Calculated properties

compound; space group; theory; bulk modulus [GPa]; experiment
cesium potassium cadmium chloride (CsKCd2Cl6); Fm-3m, no. 225; revPBE+D3(BJ); 32; -
zirconium tin selenide (ZrSnSe4); P2/m, no. 10; LDA; 38; -
Na4Ag2SbAs; Amm2, no. 38; PET-MAD-S 1.6 (machine-learned potential); 27; -
ordered Hf0.5Zr0.5N; P-6m2, no. 187; PET-OMAD-S (machine-learned potential); 236; -
Ca3CO; Pm-3m, no. 221; LDA; 79; -
yttrium scandium aluminum nitride (Y2Sc3AlN6); C2/m, no. 12; GGA-PBE; 183; -
ordered PdTe0.75S1.25; R3, no. 146; MACE-MPA-0 (machine-learned potential); 61; -
AlH3; Fd-3m; revPBE+D3(BJ); 34; AlH3 (R-3c): bulk modulus = 47.9 GPa (298 K, DAC XRD compression)